Computed values

| Crystal | Space group | Case | Theory | Remark | Result |
|---|---|---|---|---|---|
| Fe<sub>2</sub>As<sub>2</sub>O<sub>7</sub> | C2/m | - | optB86b-vdW | - | density of electronic states g(E) within roughly 0.4 eV on either side of the Fermi level 0.498 states/eV per atom; spin polarisation near the Fermi level -97.27 %; maximum spin magnetic moment on a single atom 3.621 μB |
| Cr<sub>4</sub>PdGaS<sub>8</sub> | F-43m | - | DFT (LDA) | - | density of electronic states g(E) within roughly 0.4 eV on either side of the Fermi level 0.503 states/eV per atom; spin polarisation near the Fermi level 56.78 %; maximum spin magnetic moment on a single atom 2.746 μB |
| NiPt<sub>2</sub>Fe | P4/mmm | - | TM | - | density of electronic states g(E) within roughly 0.4 eV on either side of the Fermi level 0.826 states/eV per atom; spin polarisation near the Fermi level -55.91 %; maximum spin magnetic moment on a single atom 3.228 μB |
| In<sub>3</sub>Al<sub>2</sub>SbTe<sub>6</sub> | C2/m | - | hybrid DFT (HSE06) | - | density of electronic states g(E) within roughly 0.4 eV on either side of the Fermi level 0.176 states/eV per atom |
| Ni3CuPt2 | C2/m | - | hybrid DFT (HSE06) | - | density of electronic states g(E) within roughly 0.4 eV on either side of the Fermi level 0.331 states/eV per atom; spin polarisation near the Fermi level -8.89 %; maximum spin magnetic moment on a single atom 1.184 μB; enthalpy of mixing ΔH<sub>mix</sub> from the R-3m end members NiPt and NiCu -28.37 meV atom⁻¹ |
| Mn<sub>4</sub>Ru<sub>2</sub>Al<sub>3</sub>Ga<sub>3</sub> | I4/mmm | - | PBEsol+SOC | - | density of electronic states g(E) within roughly 0.4 eV on either side of the Fermi level 0.766 states/eV per atom; maximum spin magnetic moment on a single atom 2.596 μB; maximum absolute local orbital moment 0.041 μB |
| LaAgZnGa<sub>2</sub> | F222 | - | DFT-PBEsol | - | density of electronic states g(E) within roughly 0.4 eV on either side of the Fermi level 0.417 states/eV per atom |
| TaWMo<sub>2</sub>S<sub>8</sub> | P3m1 | +0.5% biaxial strain in the (0001) plane | r²SCAN+D3(BJ) | - | density of electronic states g(E) within roughly 0.4 eV on either side of the Fermi level 0.177 states/eV per atom; energy difference ΔE with respect to the unstrained lattice 0.784 meV atom⁻¹; average in-plane stress (tensile positive) 1.436 GPa |
| AlNi | Cmmm | - | hybrid DFT (HSE06) | - | density of electronic states g(E) within roughly 0.4 eV on either side of the Fermi level 0.275 states/eV per atom; highest Gamma-point phonon wavenumber of the calculated cell 401.0 1/cm |
| Ti<sub>6</sub>Nb<sub>3</sub>NiPd<sub>2</sub> | Cmmm | - | OFR2 | - | density of electronic states g(E) within roughly 0.4 eV on either side of the Fermi level 1.028 states/eV per atom |
| ZrTe2Cl2 | C2/m | - | r²SCAN+D3(BJ) | - | density of electronic states g(E) within roughly 0.4 eV on either side of the Fermi level 0.170 states/eV per atom; highest Gamma-point phonon wavenumber of the calculated cell 281.0 1/cm |
| Zn<sub>3</sub>PdCu<sub>4</sub> | Im-3m | - | SOGGA | - | density of electronic states g(E) within roughly 0.4 eV on either side of the Fermi level 0.293 states/eV per atom; Voigt–Reuss–Hill shear modulus 34.24 GPa; Young's modulus (Voigt–Reuss–Hill average) 95.63 GPa; highest Gamma-point phonon wavenumber of the calculated cell 263.5 1/cm; VRH Poisson's ratio 0.397 |
| Re<sub>4</sub>S<sub>3</sub>Se<sub>5</sub> | P3m1 | - | r²SCAN+rVV10+SOC | - | density of electronic states g(E) within roughly 0.4 eV on either side of the Fermi level 0.785 states/eV per atom |
| La<sub>3</sub>Bi<sub>6</sub>SbAs<sub>2</sub> | C2/m | - | r²SCAN+SOC | - | density of electronic states g(E) within roughly 0.4 eV on either side of the Fermi level 0.587 states/eV per atom |
| Ca2TaO3 | C2/m | on the lattice of Ca2VO3 | HSEsol | doubtful: a missing or small moment may come from starting with too little spin, or none | density of electronic states g(E) within roughly 0.4 eV on either side of the Fermi level 0.222 states/eV per atom |
| ZrNb<sub>5</sub>C<sub>6</sub> | P4/mmm | - | WC | - | density of electronic states g(E) within roughly 0.4 eV on either side of the Fermi level 0.354 states/eV per atom |
| Fe<sub>6</sub>Ga<sub>3</sub>Al<sub>2</sub>V | Immm | - | DFT (r2SCAN) | doubtful: it relaxed to a cell whose proportions differ from the given one's by over 8% | density of electronic states g(E) within roughly 0.4 eV on either side of the Fermi level 0.754 states/eV per atom; spin polarisation near the Fermi level -40.32 %; highest Gamma-point phonon wavenumber of the calculated cell 338.5 1/cm; maximum spin magnetic moment on a single atom 2.340 μB |
| Ca<sub>3</sub>MnCuO<sub>5</sub> | Imm2 | - | BLYP | - | density of electronic states g(E) within roughly 0.4 eV on either side of the Fermi level 0.173 states/eV per atom; spin polarisation near the Fermi level -31.01 %; maximum spin magnetic moment on a single atom 3.127 μB |
| CuAsTe | Pnma | - | hybrid DFT (HSE06) | - | density of electronic states g(E) within roughly 0.4 eV on either side of the Fermi level 0.126 states/eV per atom |
| LaSnO | P4/nmm | - | DFT (r2SCAN) | doubtful | density of electronic states g(E) within roughly 0.4 eV on either side of the Fermi level 0.293 states/eV per atom |
| SrCuO<sub>2</sub> | Cmmm | - | r²SCAN+D3(BJ)-ATM | - | density of electronic states g(E) within roughly 0.4 eV on either side of the Fermi level 0.182 states/eV per atom |
| Ca<sub>3</sub>Mg<sub>3</sub>Ge<sub>2</sub>O<sub>2</sub> | Fmm2 | - | TPSS | - | density of electronic states g(E) within roughly 0.4 eV on either side of the Fermi level 0.106 states/eV per atom |
| Pd<sub>6</sub>Au<sub>2</sub>Zn<sub>3</sub>Cd | I4mm | - | hybrid DFT (HSE06) | - | density of electronic states g(E) within roughly 0.4 eV on either side of the Fermi level 0.193 states/eV per atom |
| Cd<sub>3</sub>HgTl<sub>4</sub>Cl<sub>4</sub> | I-42m | +2.4% biaxial strain in the (001) plane, other dimensions held | DFT-PBEsol | doubtful | density of electronic states g(E) within roughly 0.4 eV on either side of the Fermi level 0.094 states/eV per atom |
| cubic perovskite BaNbO<sub>3</sub> | - | - | TPSS | - | density of electronic states g(E) within roughly 0.4 eV on either side of the Fermi level 0.251 states/eV per atom |
| TaNb<sub>2</sub>Pt<sub>3</sub>Al<sub>6</sub> | Cmmm | - | DFT (r2SCAN) | - | density of electronic states g(E) within roughly 0.4 eV on either side of the Fermi level 0.421 states/eV per atom; highest Gamma-point phonon wavenumber of the calculated cell 344.3 1/cm |
| Y<sub>3</sub>AsS<sub>2</sub> | P-3m1 | - | DFT-PBEsol | - | density of electronic states g(E) within roughly 0.4 eV on either side of the Fermi level 0.365 states/eV per atom |
| AgSe | C2/m | - | r²SCAN+rVV10 | - | density of electronic states g(E) within roughly 0.4 eV on either side of the Fermi level 0.408 states/eV per atom; highest Gamma-point phonon wavenumber of the calculated cell 204.8 1/cm |
| AuCu<sub>4</sub>In<sub>3</sub> | Pmm2 | - | MS-B86bl | - | density of electronic states g(E) within roughly 0.4 eV on either side of the Fermi level 0.396 states/eV per atom |
| Nb<sub>11</sub>Os | Immm | at 12 GPa | DFT (r2SCAN) | - | density of electronic states g(E) within roughly 0.4 eV on either side of the Fermi level 0.995 states/eV per atom |
| Sr<sub>2</sub>IrPtN<sub>2</sub> | Pmmm | - | r²SCAN+SOC | - | density of electronic states g(E) within roughly 0.4 eV on either side of the Fermi level 0.294 states/eV per atom |
| Ga<sub>6</sub>Sb<sub>3</sub>Se<sub>2</sub>S | C2/m | - | DFT-PBEsol | - | density of electronic states g(E) within roughly 0.4 eV on either side of the Fermi level 0.379 states/eV per atom; highest Gamma-point phonon wavenumber of the calculated cell 174.6 1/cm |